First-principles data

We ran HSE06 on r2SCAN+rVV10 geometries on a bilayer of boron phosphide on WSSe (S-W-Se from the bottom) in AbA Cb stacking (stacking listed bottom to top, anions in uppercase, layers strained to a common in-plane lattice constant) (remark: not checked against measurements) and found that its valence band maximum at the K point with respect to the top-surface vacuum level is -5.178 eV, its layer 1 contribution to the VBM (layers counted from the bottom) is 82 %, its layer 2 contribution to the VBM (layers counted from the bottom) is 18 %, its CBM energy at the K point referenced to the top-surface vacuum level is -4.154 eV, its CBM weight on layer 1 from the bottom is 2 % and its CBM weight on layer 2 from the bottom is 98 %. We ran B3LYP-D4/C-PCM on the aqueous OH⁻ cleavage transition state of the Ga-N bond in the GaF₂(H₂O)-NHGa(OH)₂(H₂O) cluster model of GaN (3 further explicit waters, etchant at 1 mol/L, hydrolysis; at this point: Ga-N breaks) and found that its Ga-N bond distance (bond to the leaving group) is 2.946 Å and its magnitude of the unstable-mode frequency is 149 cm⁻¹. We ran harmonic transition-state theory on optB88-vdW//rev-vdW-DF2 on the reaction Si2H6* → 2 SiH3* on Ni/Si-terminated NiSi(111) precovered with 1.9 (Cp) per nm² (slab cell with a surface area of 1.54 nm²) (remark: the same calculation in rev-vdW-DF2 missed its lab check on clean surfaces' barriers; only an estimate, as no saddle converged) and found that its log10 kf(200 °C) in s⁻¹ is 3.6, its log10 kf(300 °C) in s⁻¹ is 4.8, its log10 kf(400 °C) in s⁻¹ is 5.6, its log10 of the reverse rate constant in s⁻¹ at 300 °C, per site at unit coverages is -7.9 and its log10 of the probability of reaction per impinging gas molecule at 300 °C, provided the layer does not block it is -5.4. We ran HISS on the P_Si–H complex near the Si(001)/SiO₂ interface (depth in Si = 2.7 Å, relative to interface 1) (remark: one site in one model; one charge is only metastable; includes a wider rearrangement of the stack; its depth differs with its charge; the same calculation in HSE06 missed its lab check) and found that its (+2/0) charge transition level above the Si VBM is -0.52 eV and its (+1/0) charge transition level above the Si VBM is -1.47 eV. When an O atom (bonded to 1 In and 2 Ga; 2.50 Å from the defect) at an O vacancy (charge +2; the missing O was bonded to 1 In and 3 Ga; nearest metals Ga at 1.8 Å, Ga at 2.3 Å, In at 2.8 Å, Ga at 3.2 Å and Ga at 3.5 Å) in amorphous In-Ga oxide (In:Ga = 1:2) is calculated with LAK on r2SCAN geometries (remark: such values missed their lab check; a learned potential made the glass), the C_Q(¹⁷O) is 3.94 MHz. When the wet-chemical oxidation of the Si-H bond of edge Si(OH)-H on an H-capped Si₁₀ cluster approximating a Si(100) surface, by H₂O₂ with added HF, in water (cluster + 3 explicit waters, 1 mol dm⁻³ etchant as a preassociated complex, competing non-lowest path, single-step oxidation) is calculated with LC-ωPBE-D3(BJ)/SMD//B3LYP-D4 (remark: this method missed its lab check), the Gibbs free energy of activation ΔG‡ at 25 °C for the greatest climb from the reactants or any previously reached minimum is 156.4 kJ/mol. We ran r2SCAN+rVV10 on the Si→C substitution at the coincident-site-lattice interface of C54 TiSi₂(001) and two-layer graphene (substituting for Si 3.8 Å from the interface plane, one solute atom per 0.59 nm², matched at 1:4 surface cells, rotated by 0.1°, graphene strained by -2.8% and -3.4%, with a the shortest axis and c the longest) (remark: not checked against measurements; an idealized interface, with no sites tried inside the graphene) and found that its segregation energy from its most stable form, off the lattice sites beside an empty Si site, in bulk TiSi2 (negative if bound) is -1.18 eV. When H_i in a-Sn-Zn-O (Sn:Zn = 1:2) (model 6 (154 atoms/cell), Fermi level at EC, reservoir ½H₂) is calculated with DD-PBE0 (remark: a learned potential made the glass; the activation energy is too high, to judge by measurements on In-Ga-Zn oxides), the formation energy of the most stable site plus percolation barrier for migration, charge +1 is 0.73 eV.